Task: estimate the PET-OMat-S (machine-learned potential) result for ordered AlP0.5As0.5 (R3m).
Answer: G_VRH 42.40 GPa, Young's modulus (Voigt–Reuss–Hill average) 106.7 GPa, elastic stiffness c11 137.8 GPa, elastic stiffness c12 45.23 GPa, elastic stiffness c13 37.43 GPa and elastic stiffness c33 147.2 GPa